Calculated properties

We ran r2SCAN+D3(BJ) on Mg2Cd2Te3S [Cm] and found that its effective mass of electrons is 0.18 m0.
We ran MACE-MPA-0 (machine-learned potential) on tetragonal CaMg₃La₂ [P4/mmm] and found that its compression modulus is 32 GPa.